DFT results

Compound  Space group  Theory  Magnetization M [μB per atom]
Ti5B2As  I4/mcm  DFT-r2SCAN  0.33
C16H28Co2N2O22P4  P-1  r2SCAN+rVV10  0.00
CrMnFe2N  P4/mmm  DFT-r2SCAN  1.07
Mg2NiWO6  P21/c  r2SCAN+U  0.00
FeRhS4  P21/c  DFT-r2SCAN  0.14
Sc3VNi12  P4/mmm  DFT-r2SCAN  0.06
MgHf2Zr2  Cmcm  DFT-r2SCAN  0.12
AgMg2Nb2O8  P-1  DFT-r2SCAN  0.00
La3AuC  C2/m  DFT-r2SCAN  0.00
K3NaPu2O9  P-3m1  DFT-r2SCAN  0.00
PbTiO3-type Bi2ZnVO6  -  r2SCAN+U  0.00
Au2HfIn  P4/mmm  DFT-r2SCAN  0.00